Computed values

The reaction O-GaCl2* + Sb(SiMe3)3 → O-GaCl(Sb(SiMe3)2)* + SiMe3Cl (ligand swap with a co-reactant; following O-H* + GaCl3 → O-GaCl2* + HCl; the grafted Ga is bonded to one O and one OH of the surface) on hydroxylated (101) surface of α-cristobalite SiO2, 4.9 OH nm⁻², all single silanols (1.63 nm² cell) was studied in rev-vdW-DF2//r²SCAN+rVV10 (remark: not checked against measurements), where its binding energy before reaction (negative if bound) equals -1.37 eV, its reaction energy ΔE, separated reactants → separated products equals -0.65 eV, its best-site reaction energy including product desorption, from separated reactants to separated products (best of the sites found) equals -1.02 eV, its pre-desorption reaction energy, from separated reactants to adsorbed products equals -1.24 eV and its product desorption energy equals 0.59 eV.

Within LAK on r²SCAN geometries, Zn2SnO4 (P4122) with W on 12.5% of the Zn sites (3.1×10²¹ cm⁻³) (periodic array of neutral dopants, site beside 6 O, at the undoped r2SCAN lattice, site symmetry 2, no spin-orbit coupling) (remark: not checked against measurements) is found to have a doping-induced shift of the lowest majority-spin CBM sublevel of -0.284 eV, a lowest majority-spin CBM sublevel spectral weight of 32 %, a shift ΔE of the second-lowest CBM-derived majority-spin level upon doping of -0.069 eV and a spectral weight of the second-lowest level into which the conduction band edge splits, majority spin of 66 %.

Within RPBE on rescaled r²SCAN geometries, a freestanding 3.04-nm-thick (111)-oriented thin film of ZrN (zirconium nitride) (space group Fm-3m, no. 225) (23 atomic layers, both faces Zr-terminated) (remark: functionals differ widely on its moments; another spin state competes) is found to have a DOS at EF of 0.405 states/(eV atom).

a single W adatom on one layer of pseudomorphic Ru on Ir(111) was studied in r²SCAN+rVV10 (remark: this method missed its lab check on metal adatoms; the program warned about an electronic state; the added element's arrangement is assumed), where its adatom adsorption energy, E_ads = E(slab+atom) − E(slab) − E(atom) equals -7.406 eV.

Rh on Cd's site in Mg3CdTe4 (space group P-43m) (an ordered alloy, with the pure elements as reservoirs) was studied in r²SCAN+rVV10 with HSE06 band edges (remark: not checked against measurements), where its E_form (EF at midgap) equals 2.33 eV and its lowest-formation-energy charge state at midgap equals 0.00 e.

Within r²SCAN, W diffusion in bulk Rh (remark: this method missed its lab check) is found to have an Em(W_Rh–V_Rh) of 2.44 eV.

Within DD-PBE0 on HSE06 geometries, a Cr-on-Si substitution in zinc-blende SiGe (space group F-43m, no. 216) (an ordered alloy, charge -1, spin 3/2, about C3v symmetry, nucleus: Si with 4 Ge at 2.37 to 2.40 Å, 4.07 Å from the atom with the most spin, mean of 3 alike) (remark: may be spin-contaminated) is found to have a net unpaired spin inside the atomic Voronoi polyhedron of 0.018 electrons.

Within r²SCAN+rVV10//rev-vdW-DF2, dmap adsorbed on Al-terminated NiAl(100) (dmap: 1-dimethylamino-2-propoxide) (remark: the same calculation in rev-vdW-DF2 missed its lab check) is found to have an E_f (vs. CH4(g), H2O(g), NH3(g), H2(g)) of 2.21 eV.